Calculated properties

* SnBi2Se2Te2 (R3m), +1.6% biaxial strain in the (0001) plane: optB86b-vdW average volume per atom 32 Å³/atom
* Na3H2At (I4/mmm), -2% biaxial strain in the (001) plane: r2SCAN calculated electronic band gap 4.0 eV